DFT results

In-Ga-O in the amorphous phase (In:Ga at. ratio 1:2), Ga atom (bonded to 4 O; 3.50 Å from the defect) at interstitial H (charge -1; as H on metal; nearest metals Ga at 1.5 Å, In at 2.7 Å, Ga at 2.8 Å, Ga at 3.5 Å and Ga at 3.6 Å) by r²SCAN (remark: such values missed their lab check; a learned potential made the glass; usually not the lowest form at this charge; includes a lasting rearrangement of the glass) -> quadrupole coupling C_Q of ⁷¹Ga -21.0 MHz, field-gradient asymmetry η 0.56
Ga2O3 in the amorphous phase, Ga atom (bonded to 4 O at 1.81 to 1.90 Å), pristine structure from quench run 8 by LAK on r2SCAN geometries (remark: such values missed their lab check; a learned potential made the glass) -> quadrupole coupling C_Q of ⁷¹Ga 21.3 MHz
amorphous Ga-Zn oxide (Ga:Zn = 1:2), Ga atom (with a share of the trapped electrons; neighbours O at 1.88, 1.95 and 1.97 Å; nearest metal Zn at 2.40 Å; 5.83 Å from the defect) at interstitial H (charge -1; as a hydroxyl; nearest metals Zn at 2.2 Å, Zn at 2.4 Å, Zn at 2.5 Å, Zn at 2.6 Å and Zn at 2.7 Å) by HSE06 on r2SCAN geometries (remark: such values missed their lab check; a learned potential made the glass; metals trap two of the electrons, and in HSE06 such forms are almost never as stable as charge +1; includes a lasting rearrangement of the glass) -> quadrupole coupling C_Q of ⁷¹Ga -32.6 MHz, field-gradient asymmetry η 0.50
Ga-Zn-O in the amorphous phase (Ga:Zn at. ratio 1:5), Ga atom (bonded to 4 O; 3.84 Å from the defect) at an O vacancy holding one H (charge -1; as H on metal; the missing O was bonded to 2 Ga and 1 Zn; nearest metals Ga at 1.4 Å, Ga at 1.6 Å, Zn at 1.7 Å, Zn at 3.2 Å and Zn at 3.3 Å) by r²SCAN (remark: such values missed their lab check; a learned potential made the glass; it may ionize in a larger cell; metals trap two of the electrons, and in HSE06 such forms are almost never as stable as charge +1) -> quadrupole coupling C_Q of ⁷¹Ga -22.5 MHz, field-gradient asymmetry η 0.49
In-Ga-O in the amorphous phase (In:Ga at. ratio 3:1), Ga atom (bonded to 4 O; 3.74 Å from the defect) at an O vacancy holding one H (charge +1; as H on metal; the missing O was bonded to 3 In and 1 Ga; nearest metals In at 2.1 Å, In at 2.1 Å, Ga at 2.4 Å, In at 2.6 Å and In at 3.6 Å) by r²SCAN (remark: such values missed their lab check; a learned potential made the glass) -> quadrupole coupling C_Q of ⁷¹Ga 17.2 MHz, field-gradient asymmetry η 0.13
amorphous Ga-Zn oxide (Ga:Zn = 1:1), Ga atom (bonded to 5 O at 1.90 to 2.09 Å), defect-free, quenched sample 7 by r2SCAN with semicore states (remark: such values missed their lab check; a learned potential made the glass) -> quadrupole coupling C_Q of ⁷¹Ga -19.9 MHz
a-InGaZnO (In:Ga:Zn = 4:2:3), Ga atom (bonded to 5 O; 3.54 Å from the defect) at an O vacancy holding one H (charge -1; as H on metal; the missing O was bonded to 1 In, 1 Ga and 1 Zn; nearest metals Ga at 1.8 Å, Zn at 2.5 Å, In at 2.6 Å, Zn at 3.0 Å and In at 3.5 Å) by r²SCAN (remark: such values missed their lab check; a learned potential made the glass; it may ionize in a larger cell; metals trap two of the electrons, and in HSE06 such forms are almost never as stable as charge +1) -> quadrupole coupling C_Q of ⁷¹Ga 21.7 MHz, field-gradient asymmetry η 0.33
amorphous In-Ga-Zn oxide (In:Ga:Zn = 4:1:1), Ga atom (bonded to 5 O; 2.71 Å from the defect) at interstitial H (charge +1; as a hydroxyl; nearest metals Ga at 2.7 Å, Ga at 2.7 Å, In at 2.8 Å, In at 2.8 Å and In at 3.0 Å) by r²SCAN (remark: such values missed their lab check; a learned potential made the glass; the sign means little, as η is near 1) -> quadrupole coupling C_Q of ⁷¹Ga 12.4 MHz, field-gradient asymmetry η 0.92
In-Ga-O in the amorphous phase (In:Ga at. ratio 1:5), Ga atom (bonded to 5 O; 3.98 Å from the defect) at interstitial H (charge +1; as a hydroxyl; nearest metals Ga at 2.4 Å, Ga at 2.5 Å, Ga at 2.9 Å, In at 3.0 Å and Ga at 3.1 Å) by LAK on r2SCAN geometries (remark: such values missed their lab check; a learned potential made the glass; includes a lasting rearrangement of the glass) -> quadrupole coupling C_Q of ⁷¹Ga -16.4 MHz
InGaZnO4 in a low-density amorphous state at 4.75 g/cm³, Ga atom (bonded to 4 O; 3.60 Å from the defect) at an O vacancy holding two H (charge 0; as two H on metals; the missing O was bonded to 2 In, 1 Ga and 1 Zn; nearest metals In at 2.0 Å, Ga at 2.3 Å, Zn at 2.6 Å, In at 2.6 Å and Zn at 3.5 Å) by r²SCAN (remark: such values missed their lab check; a learned potential made the glass; includes a lasting rearrangement of the glass) -> quadrupole coupling C_Q of ⁷¹Ga -17.9 MHz, field-gradient asymmetry η 0.89
a-InGaZnO (In:Ga:Zn = 2:1:1), Ga atom (bonded to 4 O; 3.37 Å from the defect) at an O vacancy holding one H (charge +1; as H on metal; the missing O was bonded to 3 In and 1 Zn; nearest metals In at 2.0 Å, Zn at 2.0 Å, In at 2.3 Å, In at 2.4 Å and Ga at 3.2 Å) by HSE06 on r2SCAN geometries (remark: such values missed their lab check; a learned potential made the glass) -> quadrupole coupling C_Q of ⁷¹Ga 18.5 MHz
amorphous In-Ga-Zn oxide (In:Ga:Zn = 3:1:1), Ga atom (bonded to 5 O at 1.89 to 2.03 Å), defect-free, quenched sample 6 by r2SCAN with semicore states (remark: such values missed their lab check; a learned potential made the glass) -> quadrupole coupling C_Q of ⁷¹Ga 19.6 MHz
Ga-Zn-O in the amorphous phase (Ga:Zn at. ratio 5:1), Ga atom (bonded to 4 O at 1.80 to 1.93 Å), pristine structure from quench run 6 by LAK on r2SCAN geometries (remark: such values missed their lab check; a learned potential made the glass) -> quadrupole coupling C_Q of ⁷¹Ga -23.8 MHz
a-InGaZnO (In:Ga:Zn = 1:2:1), Ga atom (bonded to 4 O at 1.81 to 1.89 Å), pristine structure from quench run 7 by r2SCAN with semicore states (remark: such values missed their lab check; a learned potential made the glass) -> quadrupole coupling C_Q of ⁷¹Ga 22.1 MHz
a-InGaZnO (In:Ga:Zn = 5:1:3), Ga atom (bonded to 4 O; 3.88 Å from the defect) at an O vacancy (charge 0; the missing O was bonded to 2 In, 1 Ga and 1 Zn; nearest metals In at 1.7 Å, In at 1.9 Å, Zn at 2.6 Å, Ga at 3.2 Å and Ga at 3.3 Å) by LAK on r2SCAN geometries (remark: such values missed their lab check; a learned potential made the glass) -> quadrupole coupling C_Q of ⁷¹Ga -11.1 MHz
amorphous In-Ga-Zn oxide (In:Ga:Zn = 2:3:1), Ga atom (bonded to 4 O; 2.57 Å from the defect) at interstitial H (charge -1; as a hydroxyl; nearest metals Ga at 2.6 Å, Ga at 2.6 Å, Ga at 2.8 Å, Ga at 3.4 Å and Zn at 3.4 Å) by r²SCAN (remark: such values missed their lab check; a learned potential made the glass; it may ionize in a larger cell; metals trap two of the electrons, and in HSE06 such forms are almost never as stable as charge +1) -> quadrupole coupling C_Q of ⁷¹Ga -12.1 MHz, field-gradient asymmetry η 0.56
amorphous In-Ga-Zn oxide (In:Ga:Zn = 3:1:2), Ga atom (bonded to 4 O; 3.42 Å from the defect) at an O vacancy with one H 2.1 Å away (charge -1; as H on metal; the missing O was bonded to 3 In; the metals nearest to the vacant site are In at 1.8 Å, In at 2.1 Å, In at 2.5 Å, In at 3.7 Å and In at 3.7 Å) by r²SCAN (remark: such values missed their lab check; a learned potential made the glass; the structure isn't a minimum in HSE06; it may ionize in a larger cell; metals trap two of the electrons, and in HSE06 such forms are almost never as stable as charge +1; the sign means little, as η is near 1) -> quadrupole coupling C_Q of ⁷¹Ga -13.1 MHz, field-gradient asymmetry η 0.97
amorphous Ga-Zn oxide (Ga:Zn = 2:1), Ga atom (bonded to 6 O; to 4 O without the defect; 3.06 Å from the defect) at interstitial H (charge -1; as a hydroxyl; nearest metals Ga at 2.2 Å, Ga at 2.2 Å, Zn at 2.4 Å, Ga at 2.9 Å and Ga at 3.1 Å) by LAK on r2SCAN geometries (remark: such values missed their lab check; a learned potential made the glass; metals trap two of the electrons) -> quadrupole coupling C_Q of ⁷¹Ga -16.2 MHz
a-InGaZnO (In:Ga:Zn = 5:1:6), Ga atom (bonded to 4 O; 3.09 Å from the defect) at interstitial H (charge -1; as H on metal; nearest metals Zn at 1.6 Å, In at 2.6 Å, Zn at 2.7 Å, Ga at 3.1 Å and Zn at 3.1 Å) by HSE06 on r2SCAN geometries (remark: such values missed their lab check; a learned potential made the glass; usually not the lowest form at this charge; includes a lasting rearrangement of the glass) -> quadrupole coupling C_Q of ⁷¹Ga 6.6 MHz
a-InGaZnO (In:Ga:Zn = 1:4:1), Ga atom (neighbours O at 1.80, 1.83 and 1.93 Å; H at 1.62 Å; nearest metal Ga at 3.08 Å; 1.62 Å from the defect) at an O vacancy holding one H (charge +1; as H on metal; the missing O was bonded to 1 In, 2 Ga and 1 Zn; nearest metals Ga at 1.8 Å, Zn at 2.1 Å, Ga at 2.3 Å, In at 2.4 Å and Ga at 3.5 Å) by r²SCAN (remark: such values missed their lab check; a learned potential made the glass) -> quadrupole coupling C_Q of ⁷¹Ga 18.4 MHz, field-gradient asymmetry η 0.71
a-InGaZnO (In:Ga:Zn = 2:1:2), Ga atom (bonded to 4 O at 1.83 to 1.91 Å), pristine structure from quench run 6 by r2SCAN with semicore states (remark: such values missed their lab check; a learned potential made the glass) -> quadrupole coupling C_Q of ⁷¹Ga -15.8 MHz
a-InGaZnO (In:Ga:Zn = 1:3:6), Ga atom (bonded to 4 O; 2.92 Å from the defect) at an O vacancy holding one H (charge -1; as H on metal; the missing O was bonded to 1 In, 1 Ga and 2 Zn; nearest metals Zn at 1.6 Å, Zn at 1.8 Å, Ga at 2.2 Å, In at 2.3 Å and Zn at 2.6 Å) by HSE06 on r2SCAN geometries (remark: such values missed their lab check; a learned potential made the glass; it may ionize in a larger cell; metals trap two of the electrons, and in HSE06 such forms are almost never as stable as charge +1; the sign means little, as η is near 1) -> quadrupole coupling C_Q of ⁷¹Ga -14.2 MHz
amorphous In-Ga-Zn oxide (In:Ga:Zn = 3:2:1), Ga atom (bonded to 4 O; to 5 O without the defect; 3.85 Å from the defect) at interstitial H (charge -1; as H on metal; nearest metals Ga at 1.6 Å, In at 2.3 Å, Zn at 2.7 Å, In at 2.8 Å and In at 3.3 Å) by HSE06 on r2SCAN geometries (remark: such values missed their lab check; a learned potential made the glass; usually not the lowest form at this charge) -> quadrupole coupling C_Q of ⁷¹Ga 16.4 MHz
a-InGaZnO (In:Ga:Zn = 2:1:3), Ga atom (bonded to 4 O; 3.24 Å from the defect) at interstitial H (charge +1; as a hydroxyl; nearest metals In at 2.7 Å, In at 2.8 Å, Zn at 2.8 Å, Zn at 2.8 Å and Ga at 3.1 Å) by LAK on r2SCAN geometries (remark: such values missed their lab check; a learned potential made the glass; includes a lasting rearrangement of the glass) -> quadrupole coupling C_Q of ⁷¹Ga -16.2 MHz